First-principles data

With PBE, we obtain for WHfSTe3 (P-3m1, No. 164) (in the WMoSTe3 lattice) an electronic density of states near the Fermi level (within about 0.4 eV) of 0.467 states/eV per atom. Calculations on ReAg2Cl6 (R-3, No. 148) with MS2 yield a largest on-site spin moment of 2.316 Bohr magnetons. With SevenNet-0+D3(BJ) (machine-learned potential), we obtain for ordered Cd0.25Zn0.75S0.5Se0.5 (Cmm2, No. 35) (+2.4% isotropic strain within the (100) plane) a strain energy of 8.287 meV atom⁻¹ and an average in-plane normal stress (+ tensile, − compressive) of 2.435 GPa. Calculations on Fe2PdNi (P3m1, No. 156) (at 10 GPa) with EAM (force field) yield a volume per atom of 12 Å³ per atom. Calculations on ordered In0.75Al0.25P0.5As0.5 (Cm, No. 8) (+4.5% isotropic strain within the (100) plane) with PBEsol yield a volume per atom of 27 Å³ per atom. Calculations on ordered Mg0.5Zn0.5F2 (Cmmm, No. 65) with SevenNet-l3i5 (machine-learned potential) yield an arithmetic mean of the Voigt and Reuss shear moduli of 40.31 GPa and a Young's modulus (Voigt–Reuss–Hill average) of 105.8 GPa. With PBE, we obtain for YTiO3 (Pm-3m, No. 221) an electronic density of states near the Fermi level (within about 0.2 eV) of 0.374 states/eV per atom. Calculations on TaTiSi2 (Cmmm, No. 65) (-2% isotropic strain within the (001) plane) with PBEsol yield a theoretical VBM–CBM gap of 0.0 eV. With RPBE, we obtain for Sn2O (P-3m1) an electronic density of states near the Fermi level (within about 0.2 eV) of 0.473 states/eV per atom and an average electron speed at the Fermi level of 8.708 10⁵ m/s. Calculations on ZrNiSi2 (Pmn21, No. 31) (+1.6% isotropic strain within the (001) plane) with MACE-MPA-0 (machine-learned potential) yield a volume per atom of 14 Å³ per atom. With PBEsol, we obtain for LaBiRu2O6 (R32, No. 155) (at 7.5 GPa) an electronic density of states near the Fermi level (within about 0.2 eV) of 0.551 states/eV per atom, a spin polarization P close to the Fermi level of -55.26 % and a largest on-site spin moment of 0.724 Bohr magnetons. With WC, we obtain for In2GaPAs2 (Immm, No. 71) an electronic density of states near the Fermi level (within about 0.2 eV) of 0.533 states/eV per atom. With PBEsol, we obtain for Ruddlesden-Popper Sr3Mo2O7 (I4/mmm) a ΔE_f of -2.6 eV/atom. Calculations on ordered W0.5Mo0.5S2 (P-3m1, No. 164) with PBE+D3(BJ) yield a cell parameter a of 3.151 Å, a cell length c of 24.20 Å, a calculated density of 6.513 g/cc and an avg. NN distance r_NN of 2.403 Å. With GLLB-SC, we obtain for AuGaI4 (C2/m) (at 3 GPa) a theoretical minimum vertical band gap of 0.903 eV. Calculations on Ga3AlB2N6 (Cm) with PET-MAD-S 1.6 (machine-learned potential) yield a ΔE_f of -0.8 eV/atom. Calculations on Al3P3N8 (P-6, No. 174) with LDA yield a conduction-band effective mass of 0.49 mₑ. With PBE, we obtain for Zr6CoGa2 (P-62m, No. 189) a theoretical VBM–CBM gap of 0.0 eV. Calculations on tetragonal rutile vanadium dioxide with revTPSS yield a magnetic moment per atom of 0.3 μ_B/atom. Calculations on a sheet of GaSe with LDA yield an electron affinity (EA) of 3.9 eV. With rVV10, we obtain for ordered Ge0.5Sn0.5S1.5Se0.5 (P3m1, No. 156) (in the ZrSnS3Se lattice) an arithmetic mean of the Voigt and Reuss shear moduli of 14.83 GPa, a Young's modulus (Voigt–Reuss–Hill average) of 37.08 GPa, an elastic stiffness c11 of 86.39 GPa, an elastic stiffness c12 of 31.02 GPa, an elastic stiffness c13 of 9.94 GPa and an elastic stiffness c33 of 18.17 GPa. With PBE, we obtain for ordered Zr0.5Ti0.5Cu (Pmma, No. 51) a volume per atom of 16 Å³ per atom. With PBEsol, we obtain for Si2CGe (P3m1, No. 156) (uniaxially strained by +2.4% along [11-20]) a cell parameter a of 3.426 Å, a cell length c of 11.74 Å, a calculated density of 3.851 g/cc, an avg. NN distance r_NN of 2.054 Å, a minimum first-shell distance around Si of 1.894 Å and a longest Si–neighbour distance in the first coordination sphere of 2.342 Å. With PBE, we obtain for Ni3In2Sb2 (Cm, No. 8) (+3% isotropic strain within the (010) plane) a volume per atom of 19 Å³ per atom.